DFT results

Formula  Symmetry  System  Theory  Remark  Result
rhombohedral ZrTi2TaN4  R3m, #160  -  PET-OMAD-S (machine-learned potential)  -  minimum optical phonon frequency ω_min at the Γ point (imaginary modes negative) 109.5 cm⁻¹
Ti3CuAl2  P3m1  -  r²SCAN  -  minimum optical phonon frequency ω_min at the Γ point (imaginary modes negative) 72.49 cm⁻¹
tetragonal Li2BeSnTe4  I-4, #82  -  r²SCAN  -  minimum optical phonon frequency ω_min at the Γ point (imaginary modes negative) 51.60 cm⁻¹; average ε_∞ 6.929; static refractive index n(0) averaged over directions 2.632
tetragonal AgIn2AsS2  I-4m2, #119  -  PBEsol  -  minimum optical phonon frequency ω_min at the Γ point (imaginary modes negative) 37.04 cm⁻¹
NbRh  P4/mmm  +1.2% shear strain between [100] and [001]  CHGNet 0.3.0 (machine-learned potential)  -  minimum optical phonon frequency ω_min at the Γ point (imaginary modes negative) 55.55 cm⁻¹
orthorhombic B2S3  Cmc2_1, #36  -  r2SCAN+D3(BJ)  -  minimum optical phonon frequency ω_min at the Γ point (imaginary modes negative) 163.9 cm⁻¹; average ε_∞ 6.781; static refractive index n(0) averaged over directions 2.604
orthorhombic Sc2InAlN4  Cmmm, #65  -  PBEsol  -  minimum optical phonon frequency ω_min at the Γ point (imaginary modes negative) 137.2 cm⁻¹
rhombohedral CSi7  R3, #146  -  PBEsol  doubtful: the cells may differ in a second way, such as a distortion that only some of them made, so their differences needn't come from the stated change  minimum optical phonon frequency ω_min at the Γ point (imaginary modes negative) 126.7 cm⁻¹
cubic AgCdIrH6  F-43m, #216  at the lattice parameters of NaCdIrH6  HSE06  -  minimum optical phonon frequency ω_min at the Γ point (imaginary modes negative) -335.9 cm⁻¹
tetragonal YPdAl5  P4/mmm, #123  -  PBEsol  -  minimum optical phonon frequency ω_min at the Γ point (imaginary modes negative) 134.5 cm⁻¹; 300 K lattice-scattering resistivity in the basal plane 9.950 uOhm cm; c-axis electron-phonon resistivity at 300 K 22.99 uOhm cm; electron-phonon coupling constant λ 0.294; electron mean free path at 300 K 13.64 nm
monoclinic Mg3Pd6Ag2Au  C2/m, #12  -  EAM (force field)  doubtful: it relaxed to a cell whose proportions differ from the given one's by over 8%  minimum optical phonon frequency ω_min at the Γ point (imaginary modes negative) 54.57 cm⁻¹
orthorhombic LiGaSeS  I2_12_12_1, #24  -  PBEsol  -  minimum optical phonon frequency ω_min at the Γ point (imaginary modes negative) 83.06 cm⁻¹
orthorhombic TaWMoSi6  Fmm2, #42  -  PET-MAD-S 1.6 (machine-learned potential)  -  minimum optical phonon frequency ω_min at the Γ point (imaginary modes negative) 138.9 cm⁻¹
Sb3GaS4Te2  Cm  on the lattice of In3GaS4Te2  r²SCAN  -  minimum optical phonon frequency ω_min at the Γ point (imaginary modes negative) 28.15 cm⁻¹
orthorhombic N  C222_1, #20  -  rVV10  -  minimum optical phonon frequency ω_min at the Γ point (imaginary modes negative) 38.99 cm⁻¹
orthorhombic ScSbO4  Cmmm, #65  +1.6% strain applied along the [010] axis  r²SCAN  -  minimum optical phonon frequency ω_min at the Γ point (imaginary modes negative) 127.9 cm⁻¹; lattice thermal conductivity at 300 K, averaged over x, y and z 32.61 W/m-K; average lattice thermal conductivity of the isotopically pure crystal at 300 K 32.79 W/m-K